{"formula": "Zn_Mo in the first atomic plane of stepped Mo(321)", "xc": "BEEF-vdW on rescaled rev-vdW-DF2 geometries", "remark": "the same calculation in rev-vdW-DF2 missed its lab check on pure metals", "substitution energy E_sub (Zn on the Mo site, elemental solid reference states) [eV]": -0.91, "ΔE_seg (this site minus the equivalent site at 4.0 Å depth) [eV]": -1.46}
{"formula": "Ru substituting for one Si atom at a depth of 2.3 Å in Mo/Si-terminated tetragonal MoSi2(110)", "xc": "BEEF-vdW on rescaled rev-vdW-DF2 geometries", "remark": "the same calculation in rev-vdW-DF2 missed its lab check on pure metals", "substitution energy E_sub (Ru on the Si site, elemental solid reference states) [eV]": 2.37, "ΔE_seg (this site minus the equivalent site at 4.5 Å depth) [eV]": -0.76}
{"formula": "substitutional Zr impurity at a lattice site 4.3 Å beneath the (111) surface of Rh", "xc": "RPBE on rescaled rev-vdW-DF2 geometries", "remark": "the same calculation in rev-vdW-DF2 missed its lab check on pure metals", "substitution energy E_sub (Zr on the Rh site, elemental solid reference states) [eV]": -2.09}
{"formula": "substitutional W at the Ir site 4.4 Å below the Al/Ir-terminated IrAl(110) surface", "xc": "r2SCAN+rVV10 on rescaled rev-vdW-DF2 geometries", "remark": "the same calculation in rev-vdW-DF2 missed its lab check on pure metals", "substitution energy E_sub (W on the Ir site, elemental solid reference states) [eV]": 3.27}
{"formula": "Ti in place of one Ni atom 2.1 Å below the Al/Ni-terminated NiAl(110) surface", "xc": "BEEF-vdW on rescaled rev-vdW-DF2 geometries", "remark": "the same calculation in rev-vdW-DF2 missed its lab check on pure metals", "Ti-on-Ni substitutional formation energy E_form with chemical potentials from the elemental solids (Ni ferromagnetic) [eV]": 1.41, "ΔE_seg (this site minus the equivalent site at 4.2 Å depth) [eV]": -0.17}
{"formula": "Sn_Al in RuAl(100) (Al-terminated, top-plane site)", "xc": "RPBE on rescaled rev-vdW-DF2 geometries", "remark": "the same calculation in rev-vdW-DF2 missed its lab check on pure metals", "impurity formation energy E_form for Sn in place of Al, relative to the elemental solids α-Sn and Al [eV]": 0.50, "ΔE_seg (this site minus the equivalent site at 5.8 Å depth) [eV]": -0.93}
{"formula": "Mo in place of one Si atom 5.4 Å below the Si-terminated C49-TiSi2(021) surface", "case": "axes a < c < b", "xc": "r2SCAN+rVV10 on rescaled rev-vdW-DF2 geometries", "remark": "the same calculation in rev-vdW-DF2 missed its lab check on pure metals; the real surface would probably be partly covered by its own adatoms", "substitution energy E_sub (Mo on the Si site, elemental solid reference states) [eV]": 1.49}
{"formula": "(100) face of tungsten with one nitrogen atom incorporated substitutionally in its first atomic layer", "case": "structural relaxation displaces nitrogen from the site", "xc": "r2SCAN+rVV10 on rescaled rev-vdW-DF2 geometries", "remark": "the same calculation in rev-vdW-DF2 missed its lab check on pure metals; metastable, as the impurity lies over 1 eV lower away from the site", "E_subst for N replacing W, with μ(N) = E(NH3, gas) − (3/2)E(H2, gas) and μ(W) = E(solid W) per atom [eV]": -0.22, "ΔE_seg (this site minus the equivalent site at 4.6 Å depth) [eV]": -3.51}